DFT results

r2SCAN+D3(BJ) run on RbLiGeF6 (space group P312, #149) (remark: doubtful) finished: directional harmonic mean hole mass ⟨1/mh*⟩⁻¹ = 8.231 m_0
SOGGA11 run on Ca3PtO4 (space group I4/mmm) (remark: doubtful) finished: directional harmonic mean hole mass ⟨1/mh*⟩⁻¹ = 1.940 m_0
EV93 run on InAl2NP2 (space group Imm2) (remark: doubtful) finished: directional harmonic mean hole mass ⟨1/mh*⟩⁻¹ = 0.350 m_0
r2SCAN run on BaSc2Te4 (space group Cccm) finished: directional harmonic mean hole mass ⟨1/mh*⟩⁻¹ = 1.059 m_0
r2SCAN run on CuHg2ScSe4 (space group I-4) (remark: doubtful) finished: directional harmonic mean hole mass ⟨1/mh*⟩⁻¹ = 1.403 m_0
LDA run on Mg2Zn2SnPbO8 (space group C2/m, #12) (remark: doubtful) finished: directional harmonic mean hole mass ⟨1/mh*⟩⁻¹ = 0.855 m_0
TASK run on Zn4SSeTe2 (space group I-42m, #121) finished: directional harmonic mean hole mass ⟨1/mh*⟩⁻¹ = 0.322 m_0
optB88-vdW run on Ca4N2BrI (space group R-3m) finished: directional harmonic mean hole mass ⟨1/mh*⟩⁻¹ = 0.694 m_0
r2SCAN run on Ag2ZnGeTe4 (space group I-4, #82) finished: directional harmonic mean hole mass ⟨1/mh*⟩⁻¹ = 0.129 m_0
r2SCAN run on In2Al4P5Sb (space group P3m1, #156) finished: directional harmonic mean hole mass ⟨1/mh*⟩⁻¹ = 0.292 m_0
r2SCAN+D3(BJ) run on BiAsSe3 (space group R3m, #160) finished: directional harmonic mean hole mass ⟨1/mh*⟩⁻¹ = 0.722 m_0
r2SCAN run on ZnY2GeO6 (space group R-3, #148) (remark: doubtful) finished: directional harmonic mean hole mass ⟨1/mh*⟩⁻¹ = 1.608 m_0
PBEsol run on CaCdSn2O6 (space group Imm2, #44) (remark: doubtful) finished: directional harmonic mean hole mass ⟨1/mh*⟩⁻¹ = 1.976 m_0
TASK run on Be3Zn3S4Te2 (space group P3m1, #156) finished: directional harmonic mean hole mass ⟨1/mh*⟩⁻¹ = 0.374 m_0
WC run on NaGeP (space group P63mc, #186) finished: directional harmonic mean hole mass ⟨1/mh*⟩⁻¹ = 0.410 m_0
HSE06 run on TiZnRhGa (space group I-4m2, #119) (remark: doubtful: the gap is so narrow that the bands may be inverted) finished: directional harmonic mean hole mass ⟨1/mh*⟩⁻¹ = 0.741 m_0
r2SCAN+D3(BJ) run on GaAlIn3BAs6 (space group Cm, #8) (remark: doubtful: the gap is so narrow that the bands may be inverted) finished: directional harmonic mean hole mass ⟨1/mh*⟩⁻¹ = 0.106 m_0
LDA run on Na3NbS2Se2 (space group Fmm2, #42) finished: directional harmonic mean hole mass ⟨1/mh*⟩⁻¹ = 0.669 m_0
AM05 run on NaKTl2Br4 (space group Cmmm, #65) (remark: doubtful) finished: directional harmonic mean hole mass ⟨1/mh*⟩⁻¹ = 0.365 m_0
PBEsol run on MgHgO2 (space group R-3m, #166) finished: directional harmonic mean hole mass ⟨1/mh*⟩⁻¹ = 1.302 m_0, isotropic shear modulus μ (Hill approximation) = 27.91 GPa, Young's modulus (Voigt–Reuss–Hill average) = 76.89 GPa, c11 = 145.9 GPa, c12 = 49.40 GPa
r2SCAN run on Rb2AuBr (space group R-3m, #166) finished: directional harmonic mean hole mass ⟨1/mh*⟩⁻¹ = 3.308 m_0
HSE06 run on AlGa2BSb3As (space group Pm) finished: directional harmonic mean hole mass ⟨1/mh*⟩⁻¹ = 0.152 m_0, mixing energy relative to AlB3Sb3As and AlGa3Sb3As in the Pm structure = 34.83 meV atom⁻¹
MS-PBEl run on PbCdSe2 (space group R3m, #160) finished: directional harmonic mean hole mass ⟨1/mh*⟩⁻¹ = 0.792 m_0
r2SCAN run on CsYSeTe (space group R3m, #160) (remark: doubtful) finished: directional harmonic mean hole mass ⟨1/mh*⟩⁻¹ = 0.494 m_0